First-principles data

| Compound | Space group | Method | Result |
|---|---|---|---|
| orthorhombic Hf2PdPt | Amm2 | r²SCAN | ħω_p (intraband, unscreened) 3.80 eV; lowest unscreened intraband plasma energy over electric-field directions 3.43 eV; lowest bulk plasmon energy 13.32 eV; negative of the ratio of the real to the imaginary part of the permittivity at 633 nm 0.21; αs (opaque sample) 43 %; visible transmittance T_vis at a film thickness of 10 nm 29 % |
| SrCaSi2 | Pmc21 | r²SCAN | ħω_p (intraband, unscreened) 2.04 eV; lowest unscreened intraband plasma energy over electric-field directions 1.54 eV; lowest bulk plasmon energy 12.57 eV; αs (opaque sample) 62 %; visible transmittance T_vis at a film thickness of 10 nm 29 %; hyperbolic spectral bandwidth Δ(ħω) 0.00 eV |
| tetragonal NiRhAl2 | P4/mmm | r²SCAN | ħω_p (intraband, unscreened) 5.38 eV; lowest unscreened intraband plasma energy over electric-field directions 5.13 eV; lowest bulk plasmon energy 20.31 eV; negative of the ratio of the real to the imaginary part of the permittivity at 633 nm 0.20; αs (opaque sample) 41 %; visible transmittance T_vis at a film thickness of 10 nm 38 % |
| monoclinic Ca2RuSi2 | C2/m | r²SCAN | ħω_p (intraband, unscreened) 2.81 eV; lowest unscreened intraband plasma energy over electric-field directions 2.16 eV; lowest bulk plasmon energy 15.18 eV; αs (opaque sample) 53 %; visible transmittance T_vis at a film thickness of 10 nm 33 %; hyperbolic spectral bandwidth Δ(ħω) 0.00 eV |
| Ba2AuTe3 | Cmcm | r2SCAN+rVV10 | ħω_p (intraband, unscreened) 1.62 eV; lowest unscreened intraband plasma energy over electric-field directions 0.99 eV; lowest bulk plasmon energy 11.12 eV; αs (opaque sample) 70 %; visible transmittance T_vis at a film thickness of 10 nm 76 %; hyperbolic spectral bandwidth Δ(ħω) 0.00 eV |
| tetragonal CoNi6Al | P4/mmm | r²SCAN | ħω_p (intraband, unscreened) 4.86 eV; lowest unscreened intraband plasma energy over electric-field directions 4.21 eV; negative of the ratio of the real to the imaginary part of the permittivity at 633 nm 0.49; αs (opaque sample) 30 %; visible transmittance T_vis at a film thickness of 10 nm 18 %; absorptive part ε2 of the interband dielectric function averaged from 800 to 2500 nm 59 |
| orthorhombic Y2Ru3Ge5 | Ibam | r²SCAN | ħω_p (intraband, unscreened) 1.55 eV; lowest unscreened intraband plasma energy over electric-field directions 0.86 eV; lowest bulk plasmon energy 18.41 eV; αs (opaque sample) 52 %; visible transmittance T_vis at a film thickness of 10 nm 26 %; hyperbolic spectral bandwidth Δ(ħω) 0.00 eV |
| orthorhombic SrCaCuGeSi2 | Fmmm | r²SCAN | ħω_p (intraband, unscreened) 1.99 eV; lowest unscreened intraband plasma energy over electric-field directions 1.50 eV; lowest bulk plasmon energy 13.57 eV; αs (opaque sample) 59 %; visible transmittance T_vis at a film thickness of 10 nm 26 %; hyperbolic spectral bandwidth Δ(ħω) 0.00 eV |
| monoclinic Ba2Au6SnSb | C2/m | r²SCAN | ħω_p (intraband, unscreened) 4.26 eV; lowest unscreened intraband plasma energy over electric-field directions 2.90 eV; lowest bulk plasmon energy 9.43 eV; negative of the ratio of the real to the imaginary part of the permittivity at 633 nm 0.54; αs (opaque sample) 36 %; visible transmittance T_vis at a film thickness of 10 nm 36 % |
| cubic NiCuAl2 | Fm-3m | r²SCAN | ħω_p (intraband, unscreened) 7.26 eV; lowest bulk plasmon energy 17.32 eV; αs (opaque sample) 36 %; visible transmittance T_vis at a film thickness of 10 nm 16 %; absorptive part ε2 of the interband dielectric function averaged from 800 to 2500 nm 3.8 |
| orthorhombic Ti4Ni2P3 | Amm2 | r²SCAN | ħω_p (intraband, unscreened) 2.04 eV; lowest unscreened intraband plasma energy over electric-field directions 1.61 eV; lowest bulk plasmon energy 20.70 eV; αs (opaque sample) 45 %; visible transmittance T_vis at a film thickness of 10 nm 25 %; hyperbolic spectral bandwidth Δ(ħω) 0.00 eV |
| tetragonal LaIrIn2Bi | P4/mmm | r2SCAN+rVV10 | ħω_p (intraband, unscreened) 3.76 eV; lowest unscreened intraband plasma energy over electric-field directions 3.60 eV; lowest bulk plasmon energy 12.22 eV; αs (opaque sample) 49 %; visible transmittance T_vis at a film thickness of 10 nm 18 %; hyperbolic spectral bandwidth Δ(ħω) 0.00 eV |
| monoclinic Sr2Pd3Sn2 | C2/m | r²SCAN | ħω_p (intraband, unscreened) 3.16 eV; lowest unscreened intraband plasma energy over electric-field directions 0.99 eV; lowest bulk plasmon energy 11.60 eV; negative of the ratio of the real to the imaginary part of the permittivity at 633 nm 0.21; αs (opaque sample) 46 %; visible transmittance T_vis at a film thickness of 10 nm 37 % |
| tetragonal SrTiPt2Zn | I-4m2 | r²SCAN | ħω_p (intraband, unscreened) 2.89 eV; lowest unscreened intraband plasma energy over electric-field directions 2.38 eV; lowest bulk plasmon energy 10.42 eV; αs (opaque sample) 49 %; visible transmittance T_vis at a film thickness of 10 nm 30 %; hyperbolic spectral bandwidth Δ(ħω) 0.00 eV |
| Ta3PtN | P21/m | r²SCAN | ħω_p (intraband, unscreened) 3.50 eV; lowest unscreened intraband plasma energy over electric-field directions 2.44 eV; lowest bulk plasmon energy 22.34 eV; αs (opaque sample) 44 %; visible transmittance T_vis at a film thickness of 10 nm 23 %; hyperbolic spectral bandwidth Δ(ħω) 0.00 eV |
| rhombohedral BaMgAgAl | R3m | r²SCAN | ħω_p (intraband, unscreened) 3.45 eV; lowest unscreened intraband plasma energy over electric-field directions 2.39 eV; lowest bulk plasmon energy 8.76 eV; negative of the ratio of the real to the imaginary part of the permittivity at 633 nm 0.65; αs (opaque sample) 43 %; visible transmittance T_vis at a film thickness of 10 nm 49 % |
| tetragonal SrCu2SiP | I4mm | r²SCAN | ħω_p (intraband, unscreened) 4.52 eV; lowest unscreened intraband plasma energy over electric-field directions 4.10 eV; lowest bulk plasmon energy 15.19 eV; αs (opaque sample) 54 %; visible transmittance T_vis at a film thickness of 10 nm 34 %; hyperbolic spectral bandwidth Δ(ħω) 0.22 eV |
| tetragonal Ti2CrIr | P4/mmm | r²SCAN | ħω_p (intraband, unscreened) 3.99 eV; lowest unscreened intraband plasma energy over electric-field directions 3.52 eV; lowest bulk plasmon energy 14.28 eV; αs (opaque sample) 44 %; visible transmittance T_vis at a film thickness of 10 nm 17 %; hyperbolic spectral bandwidth Δ(ħω) 0.00 eV |
| tetragonal CaCu4Sn2 | I4/mcm | r²SCAN | ħω_p (intraband, unscreened) 5.01 eV; lowest unscreened intraband plasma energy over electric-field directions 4.92 eV; lowest bulk plasmon energy 13.20 eV; αs (opaque sample) 43 %; visible transmittance T_vis at a film thickness of 10 nm 22 %; hyperbolic spectral bandwidth Δ(ħω) 0.00 eV |
| monoclinic Sr2NiSb2 | C2/m | r2SCAN+rVV10 | ħω_p (intraband, unscreened) 2.29 eV; lowest unscreened intraband plasma energy over electric-field directions 0.94 eV; lowest bulk plasmon energy 12.67 eV; αs (opaque sample) 60 %; visible transmittance T_vis at a film thickness of 10 nm 41 %; hyperbolic spectral bandwidth Δ(ħω) 0.29 eV |
| La7Co2Zn2 | Cmmm | r²SCAN | ħω_p (intraband, unscreened) 2.99 eV; lowest unscreened intraband plasma energy over electric-field directions 2.77 eV; lowest bulk plasmon energy 10.37 eV; negative of the ratio of the real to the imaginary part of the permittivity at 633 nm 0.14; αs (opaque sample) 40 %; visible transmittance T_vis at a film thickness of 10 nm 24 % |
| hexagonal Hf4AlGeC2 | P-6m2 | r²SCAN | ħω_p (intraband, unscreened) 4.26 eV; lowest unscreened intraband plasma energy over electric-field directions 3.15 eV; lowest bulk plasmon energy 19.51 eV; negative of the ratio of the real to the imaginary part of the permittivity at 633 nm 0.18; αs (opaque sample) 46 %; visible transmittance T_vis at a film thickness of 10 nm 32 % |
| cubic CoInSn | F-43m | r²SCAN | ħω_p (intraband, unscreened) 3.85 eV; lowest bulk plasmon energy 13.71 eV; negative of the ratio of the real to the imaginary part of the permittivity at 633 nm 0.08; αs (opaque sample) 39 %; visible transmittance T_vis at a film thickness of 10 nm 24 %; absorptive part ε2 of the interband dielectric function averaged from 800 to 2500 nm 37 |
| Ca2Au2Sn | P4/mbm | r²SCAN | ħω_p (intraband, unscreened) 4.83 eV; lowest unscreened intraband plasma energy over electric-field directions 4.22 eV; lowest bulk plasmon energy 10.90 eV; negative of the ratio of the real to the imaginary part of the permittivity at 633 nm 0.39; αs (opaque sample) 34 %; visible transmittance T_vis at a film thickness of 10 nm 30 % |
| Sc2Hf3N4 | P-3m1 | r²SCAN | ħω_p (intraband, unscreened) 3.02 eV; lowest unscreened intraband plasma energy over electric-field directions 2.96 eV; lowest bulk plasmon energy 14.71 eV; negative of the ratio of the real to the imaginary part of the permittivity at 633 nm 0.17; αs (opaque sample) 50 %; visible transmittance T_vis at a film thickness of 10 nm 52 % |
| Ag2Au6Sb | Cmmm | r²SCAN | ħω_p (intraband, unscreened) 6.15 eV; lowest unscreened intraband plasma energy over electric-field directions 5.16 eV; negative of the ratio of the real to the imaginary part of the permittivity at 633 nm 1.7; αs (opaque sample) 22 %; visible transmittance T_vis at a film thickness of 10 nm 33 %; hyperbolic spectral bandwidth Δ(ħω) 0.00 eV |
| rhombohedral HfNi3 | R-3m | r²SCAN | ħω_p (intraband, unscreened) 2.27 eV; lowest unscreened intraband plasma energy over electric-field directions 2.10 eV; lowest bulk plasmon energy 10.45 eV; αs (opaque sample) 41 %; visible transmittance T_vis at a film thickness of 10 nm 12 %; hyperbolic spectral bandwidth Δ(ħω) 0.00 eV |
| tetragonal EuFeOSe | P4/nmm | r²SCAN | ħω_p (intraband, unscreened) 1.17 eV; lowest unscreened intraband plasma energy over electric-field directions 0.54 eV; lowest bulk plasmon energy 14.94 eV; αs (opaque sample) 75 %; visible transmittance T_vis at a film thickness of 10 nm 60 %; hyperbolic spectral bandwidth Δ(ħω) 0.00 eV |
| tetragonal YRhPtSi2 | I-4m2 | r²SCAN | ħω_p (intraband, unscreened) 4.03 eV; lowest unscreened intraband plasma energy over electric-field directions 3.39 eV; lowest bulk plasmon energy 16.92 eV; negative of the ratio of the real to the imaginary part of the permittivity at 633 nm 0.17; αs (opaque sample) 43 %; visible transmittance T_vis at a film thickness of 10 nm 30 % |
| cubic Y3Pd20Ge6 | Fm-3m | r²SCAN | ħω_p (intraband, unscreened) 2.83 eV; negative of the ratio of the real to the imaginary part of the permittivity at 633 nm 0.30; αs (opaque sample) 43 %; visible transmittance T_vis at a film thickness of 10 nm 35 %; absorptive part ε2 of the interband dielectric function averaged from 800 to 2500 nm 38 |
| tetragonal BaPdGa2Ge | I4mm | r²SCAN | ħω_p (intraband, unscreened) 5.21 eV; lowest unscreened intraband plasma energy over electric-field directions 4.19 eV; lowest bulk plasmon energy 12.20 eV; negative of the ratio of the real to the imaginary part of the permittivity at 633 nm 0.13; αs (opaque sample) 42 %; visible transmittance T_vis at a film thickness of 10 nm 27 % |
| rhombohedral Sr2Ca2Ag15 | R-3m | r²SCAN | ħω_p (intraband, unscreened) 4.90 eV; lowest unscreened intraband plasma energy over electric-field directions 4.78 eV; lowest bulk plasmon energy 8.26 eV; negative of the ratio of the real to the imaginary part of the permittivity at 633 nm 2.1; αs (opaque sample) 22 %; visible transmittance T_vis at a film thickness of 10 nm 49 % |